{"formula": "fluorine-doped 2H-WSe2 (P63/mmc) at a doping concentration of 2.0×10²¹ cm⁻³ (6.25% of Se sites)", "case": "layered bulk, q = 0 dopants in a periodic supercell, cell fixed at the host r2SCAN+rVV10 lattice, dopant site m, spin-orbit coupling not included", "xc": "LAK on r2SCAN+rVV10 geometries", "remark": "not checked against measurements; another form is close in energy, and other methods may prefer it", "share of the conduction band edge on F [%]": 2.1, "spin splitting of the conduction band edge (minority minus majority) [eV]": 0.001}